1. triclinic Sn2GeTa4O13 (P1, triclinic): DFT-PBEsol ρ 6.99 g cm⁻³, ΔE vs. competing phases 8 meV per atom
2. orthorhombic BaCu2O4 (Cmmm, orthorhombic): r²SCAN+U shear modulus G 25 GPa, Young modulus 67 GPa
3. orthorhombic ordered KGa0.75Al0.25O2 (Pca21, orthorhombic), temperature: 300: Boltzmann equation in r²SCAN mean phonon Γ/ω (r2SCAN, 300 K) 5.9 %
4. rhombohedral (SOF3)(BF4) (R3m, rhombohedral): BSE on r²SCAN X-ray linear dichroism (XLD) at the sulfur K edge 1.77 Mb, Bethe-Salpeter exciton binding energy Eb of the first S 1s absorption peak 6.2 eV
5. rhombohedral Ti2SiN (R-3m, rhombohedral): DFT-r2SCAN magnetization M 0.00 μB per atom
6. trigonal LiBe2NOF6 (P3121, trigonal): r²SCAN+D3 ρ 2.12 g cm⁻³, ΔE vs. competing phases 30 meV per atom
7. orthorhombic Li2TaO3 (Immm, orthorhombic): r²SCAN+rVV10 transparency bandwidth above the lowest plasmon energy 2.29 eV, width of the hyperbolic energy window 2.19 eV, CIE 1976 a,b chroma 11, L* 65, a* (redness/greenness) -4, CIELAB yellow-blue coordinate b* 10
8. rhombohedral CaLa3Rh8 (R3m, rhombohedral): DFT-r2SCAN ratio of the two largest principal plasma energies (smaller/larger) 1, solar absorptance of a flat surface 37 %, visible light transmission (VLT) at 10 nm film thickness 24 %, quasi-static Q_LSPR (−ε1/ε2) at 800 nm 0.22, R(800 nm) 68 %, reflectivity difference ΔR between polarisations at λ = 800 nm 0 points
9. antiperovskite Ca3SnO: Meep, on r²SCAN with the gap of HSE06 ER of the wire-grid polarizer (WGP) at 365 nm 26.7 dB, wire-grid polarizer transmittance at 365 nm 66 %
10. tetragonal GaBP2 (P-4m2, tetragonal), temperature: 300, grain: 20: DFT-r2SCAN c-axis κ_lat at 300 K from first-principles Boltzmann transport (r²SCAN) 61.23 W/(m·K)
11. orthorhombic Ba3Zn2Ga4 (Cmmm, orthorhombic): DFT-r2SCAN shear modulus G 19 GPa, Young modulus 49 GPa
12. monoclinic Cd3Te2S (Cc, monoclinic): DFT-HSE06 smallest vertical energy difference, up to 5 eV, between the electron band and the next band near the conduction band edge in HSE06 1.23 eV, averaged effective mass of the heavier carrier type with the HSE06 hybrid functional 0.55 m0
13. (10-2)-oriented monoclinic Li5Al10Nb3V2N20 surface (P21, monoclinic): DFT-r2SCAN (remark: may be polar) specific surface energy 1.86 J/m2
14. orthorhombic GeS (Cmcm, orthorhombic), gap: HSE06, wavelength: 589, thickness: 500: an independent-particle absorption spectrum (r²SCAN+D4, shifted to HSE06's gap) theoretical absorption onset relative to the band gap 0.16 eV, real part of the complex refractive index at 589 nm 2.41, optical anisotropy Δn (589 nm) 0.621; vs experiment: GeS (Pnma): refractive index 3.267 (at 589 nm)
15. (211)-oriented tetragonal Cu2HgTiTe4 surface (P-42m, tetragonal): DFT-r2SCAN (remark: may be polar) specific surface energy 0.41 J/m2
16. WZ AlAs: HSEsol theoretical band gap 2.33 eV; vs experiment: AlAs (F-43m): band gap 2.16 eV (approximate)
17. rhombohedral ZnAl3ZrN5 (R3m, rhombohedral), temperature: 300: Boltzmann equation in PET-MAD, on a structure that the potential relaxed and DFT didn't mean lattice thermal conductivity κL at 300 K (BTE, machine learning potential) 28.53 W/(m·K), highest principal lattice thermal conductivity at 300 K from the Peierls–Boltzmann equation with a machine-learned force field 37.42 W/(m·K), smallest eigenvalue of κ_lat (ML potential, phonon BTE, T = 300 K) 10.73 W/(m·K), κL,max/κL,min at 300 K (MLIP, BTE) 3.49, mean phonon thermal conductivity κph at 300 K for isotopically pure material (Boltzmann transport, machine-learned force field) 29.18 W/(m·K), MLIP-BTE average phonon linewidth normalized by frequency at 300 K 1.14 %
18. tetragonal ZnIn2SnP4 (P-42m, tetragonal): r²SCAN+rVV10 ΔHf -0.30 eV/atom
19. SnGeTe2 (R3m), (10-14) surface: r²SCAN+rVV10 specific surface energy 0.34 J/m2
20. monoclinic ordered ZnZr0.875Ti0.125N2 (Pm, monoclinic): DFT-r2SCAN max. thickness-shear k² 24.2 %, largest transverse piezoelectric stress coefficient e31,f of a film clamped in plane 2.09 C/m2, max. harvester FoM e31,f²/ε 24.4 GPa
21. monoclinic Ag2ZnSnS4 (Pc, monoclinic), temperature: 300: Boltzmann equation in r²SCAN+rVV10 lattice thermal conductivity (κxx + κyy + κzz)/3 at 300 K (r2SCAN, BTE) 0.65 W/(m·K), worst-direction phonon thermal conductivity kph at 300 K (Boltzmann transport, r2SCAN) 0.62 W/(m·K), max-to-min anisotropy ratio of the phonon thermal conductivity at 300 K from r²SCAN BTE calculations 1.11, mean fractional phonon linewidth ⟨Γ/ω⟩ at T = 300 K from vdW-corrected r²SCAN 3.5 %, wave-like tunneling fraction of the lattice thermal conductivity at 300 K from the Boltzmann transport equation with r2SCAN 18.25 %
22. CdHfN2 (I-42d), temperature: 300: Boltzmann equation in PET-MAD, on a structure that the potential relaxed and DFT didn't proportion of lattice thermal conductivity due to interband phonon tunnelling at 300 K (Boltzmann transport, machine-learned interatomic potential) 0.62 %, four-phonon scattering rate normalized to the total rate for heat-carrying phonons at 300 K (BTE with MLP force constants) 7.8 %, κ-weighted median phonon MFP (MLIP, BTE, 300 K) 113.6 nm, BTE-calculated a-axis lattice thermal conductivity κL at T = 300 K using a machine learning potential (MLP) 22.79 W/(m·K), κph,b (300 K, MLIP + BTE) 22.79 W/(m·K), lattice thermal conductivity κL in the c direction at 300 K from the phonon BTE with a machine learning interatomic potential 25.19 W/(m·K)
23. trigonal Rh3Zn2Si (P-3m1, trigonal): DFT-r2SCAN magnetization M 0.00 μB per atom
24. (001)-oriented tetragonal Mo5Ru3Al2 surface (P4/mmm, tetragonal): DFT-r2SCAN specific surface energy 2.47 J/m2
25. TlRaO3 (Pm-3m): DFT-r2SCAN volume per atom 16.3 A^3/atom
26. monoclinic Ta4O7F5 (C2/m, monoclinic): DFT-r2SCAN degree of current spin polarization (negative when minority-spin dominated) 0.00 %, minimum plasma frequency over all directions 2.31 eV, max. eigenvalue of the ωp tensor 2.96 eV, ρλ product 29.6 10⁻¹⁶ Ω m², ρλ along the best axis 25.1 10⁻¹⁶ Ω m², resistivity scaling figure of merit ρ0 × λ (worst axis) 35.7 10⁻¹⁶ Ω m²
27. (211)-oriented cubic Hf6InSb surface (Pm-3, cubic): DFT-r2SCAN specific surface energy 1.58 J/m2
28. Ca2FeMo3O12 (I41/a), transition: Néel: r²SCAN+U fit to orders mean-field T_N from exchange constants fitted to magnetic orderings 6.0 K, θCW (fit to energies of magnetic configurations) -7 K, width of the magnon spectrum from mapping the energies of magnetic orders onto a spin model 1 meV, magnon velocity vm by energy-mapping analysis 0.40 km/s
29. rock-salt CaTe (Fm-3m): HSE06 with spin-orbit coupling where it matters, over all directions electron effective mass 0.36 m0
30. cubic Cu3VTe4 (P-43m, cubic), temperature: 600, bands: hse06, carriers: holes, doping: 19: strained cells' stresses (r²SCAN) P-wave modulus (AMSET input) 61 GPa
31. cubic Ta3V2WC (Fd-3m, cubic): DFT-PBEsol ρ 13.92 g cm⁻³, ΔE vs. competing phases 35 meV per atom, density of states at the Fermi energy 0.89 per eV per atom
32. monoclinic Cs4NiPdSbP3 (P21/m, monoclinic): DFT-r2SCAN volume per atom 33.2 A^3/atom